At the r2SCAN+rVV10 level, a C atom (in C4H12NSi; bonded to 3 H and N; one of 2 alike) of reacted SiMe3(NMe2) (split into C4H12NSi (on Mo) and CH3 (on Mo)) on bare Mo(110) (coverage 0.89 per nm²) (remark: other products may be lower) shows a smallest bond length d(C–H) of 1.09 Å, a max. C-H bond distance of 1.10 Å, a bond distance R(C–N) of 1.47 Å and a Δz above the uppermost heavy atom of the adsorbate-free surface of 3.0 Å.

At the r2SCAN+rVV10 level, a C atom (in C2H6N; bonded to 3 H and N; C-N 1.46 Å; one of 2 alike) of reacted Sn(NMe2)4 (split into C4H12N2Sn (with no bond to the surface), C2H6N (on Si) and C3H9N (with CH3 from the slab, with no bond to the surface)) on α-cristobalite SiO2 (101) with a trimethylsiloxy grafting density of 2.4 nm⁻² and a surface OH density of 2.4 nm⁻² (at a coverage of 0.61/nm²) (remark: one of several forms of this termination; other products may be lower) shows a smallest bond length d(C–H) of 1.09 Å, a max. C-H bond distance of 1.10 Å and a Δz above the uppermost heavy atom of the adsorbate-free surface of 4.9 Å.

At the r2SCAN+rVV10 level, a C atom (in CH3; bonded to 3 H, and to 3 Ru of the surface) of reacted AlHMe2 (split into CH4Al (on O and Ru) and CH3 (on Ru)) on O-precovered Ru(0001) (0.25 ML, hcp sites, 2×2) (at a coverage of 0.99/nm²) (remark: other products may be lower) shows a smallest bond length d(C–H) of 1.09 Å, a max. C-H bond distance of 1.14 Å, a shortest C–Ru bond length to the surface of 2.26 Å, a d_max(C–Ru) to the surface of 2.41 Å and a Δz above the uppermost heavy atom of the adsorbate-free surface of 0.6 Å.

According to r2SCAN+rVV10, a C atom (bonded to 3 H and Al; C-Al 1.96 Å) of intact adsorbed AlMe2Cl on a-HfO2 with OH coverage of 6.7 nm⁻² (at a coverage of 0.84/nm²) (remark: one small patch, and a learned potential made the glass) has a smallest bond length d(C–H) of 1.09 Å, a max. C-H bond distance of 1.10 Å and a Δz above the uppermost heavy atom of the adsorbate-free surface of -0.1 Å.